Computed values

Calculations on ScMo<sub>2</sub>O<sub>7</sub>F (P2/c) with r2SCAN yield an average phonon frequency of the Sc atoms of 270 cm-1, an average phonon frequency of the Mo atoms of 290 cm-1, an average phonon frequency of the O atoms of 459 cm-1 and an average phonon frequency of the F atoms of 258 cm-1.
Calculations on SbF<sub>5</sub> (C2/c) with r²SCAN+rVV10 yield an average phonon frequency of the Sb atoms of 234 cm-1 and an average phonon frequency of the F atoms of 329 cm-1.
With r²SCAN+rVV10, we obtain for H<sub>2</sub>SeO<sub>4</sub> (P2<sub>1</sub>2<sub>1</sub>2<sub>1</sub>) an average phonon frequency of the H atoms of 1561 cm-1, an average phonon frequency of the Se atoms of 316 cm-1 and an average phonon frequency of the O atoms of 449 cm-1.
With r²SCAN+U, we obtain for Ni2HfSnO6 (R3) an average phonon frequency of the Ni atoms of 222 cm-1, an average phonon frequency of the Hf atoms of 156 cm-1, an average phonon frequency of the Sn atoms of 214 cm-1 and an average phonon frequency of the O atoms of 453 cm-1.
Calculations on A15 Mo3Si (Pm-3n) with r2SCAN yield an average phonon frequency of the Mo atoms of 205 cm-1 and an average phonon frequency of the Si atoms of 307 cm-1.
With r2SCAN, we obtain for Sr<sub>2</sub>Sb<sub>2</sub>O<sub>5</sub> (Pnma) an average phonon frequency of the Sr atoms of 136 cm-1, an average phonon frequency of the Sb atoms of 169 cm-1 and an average phonon frequency of the O atoms of 380 cm-1.
Calculations on Ba<sub>2</sub>Cu<sub>2</sub>ZrS<sub>5</sub> (C2/m) with r2SCAN yield an average phonon frequency of the Ba atoms of 86 cm-1, an average phonon frequency of the Cu atoms of 121 cm-1, an average phonon frequency of the Zr atoms of 138 cm-1 and an average phonon frequency of the S atoms of 234 cm-1.
Calculations on CoSF (P2/m) with r2SCAN yield an average phonon frequency of the Co atoms of 203 cm-1, an average phonon frequency of the S atoms of 309 cm-1 and an average phonon frequency of the F atoms of 265 cm-1.